DFT results

crystal & symmetry & case & theory & remark & substitution energy [eV] \\
\hline
GaAs & P4$_{2}$/mnm & substitutional germanium on the arsenic site (Ge$_\text{As}$), 1 in every 16 substituted & r2SCAN meta-GGA & - & 1.44 \\
KNaPdSe2 & Cmc21 & Fe substituting for Pd, 1 in 6 & DFT (PBEsol) & doubtful & 1.11 \\